Simulation summary

Formula	Space group	Case	Method	Remark	Result	experiment
orthorhombic BaCaTi2O6	Pmm2, No. 25	uniaxial [010] strain of +3%	r2SCAN	-	elastic strain energy 7.423 meV per atom; σ (uniaxial, tension positive) 6.482 GPa	-
trigonal Ni3CoAl6	P3m1, No. 156	-	PBE	doubtful: it includes the strain energy of another functional's geometry	ΔHf -0.6 eV atom⁻¹	-
MgZnSi2N4	P21	+0.75% biaxial strain in the (001) plane	PET-OMAD-S (machine-learned potential)	-	volume 11 Å3/atom	-
tetragonal MgSnO2	P4mm, No. 99	4 GPa	r2SCAN+D3(BJ)	-	computed E_gap 1.7 eV	-
orthorhombic Fe2GeO	Cmmm, No. 65	-	PBE+U	doubtful: it relaxed to a cell whose proportions differ from the given one's by over 8%	volume 15 Å3/atom	-
La2ScBiO6	Fm-3m	-	PBE	-	volume 16 Å3/atom	-
orthorhombic KO3Cl	Pnma, No. 62	-	MACE-MPA-0 (machine-learned potential)	-	ΔHf -0.9 eV atom⁻¹	KO3Cl (P21/m): formation enthalpy -397.73 kJ/mol (298.15 K)
rhombohedral GeSi4C5	R3m, No. 160	-	PBE	-	volume 11 Å3/atom	-
beta-quartz GeO2	P6222, No. 180	-	MS2	doubtful	hole effective mass (harmonic mean over directions) 3.706 mₑ	-
rhombohedral MgHgS2	R3m, No. 160	+1.5% equibiaxial strain in (0001)	PET-MAD-S 1.6 (machine-learned potential)	without LO-TO splitting	maximum zone-center phonon frequency (no LO-TO splitting) 329 cm^-1	-
hexagonal HfSn5O6	P-6, No. 174	-	PET-OMat-S (machine-learned potential)	without LO-TO splitting	maximum zone-center phonon frequency (no LO-TO splitting) 617 cm^-1	-
hexagonal Mg2MoN2F	P-6m2, No. 187	-	PET-MAD-S 1.6 (machine-learned potential)	-	lowest optical phonon frequency at Γ (imaginary shown as negative) 84.20 cm^-1	-
monoclinic Ga2AlPAs2	C2, No. 5	+2.25% equibiaxial strain in (001)	PBEsol	-	volume 22 Å3/atom	-
bcc Fe	Im-3m, No. 229	-	PBE	-	magnetic moment 2.2 μ_B/atom	saturation moment per atom 2.2 μB (bcc)
rhombohedral WTaCSi	R3m, No. 160	-	rSCAN	-	density of states within about 0.2 eV of the Fermi energy 0.697 states/eV per atom; Fermi-surface average of vF 4.340 10⁵ m/s	-
VO2(B)	C2/m	-	r2SCAN	-	density of states within about 0.4 eV of the Fermi energy 0.351 states/eV per atom; spin polarisation near the Fermi level 99.98 %; largest single-site spin moment (m_max) 0.951 μ_B	-